First-principles data

Compound, Space group, Method, Remark, Electron effective mass [m_0]
BaSr2CaSe2S2, #10, SG4, doubtful, 0.40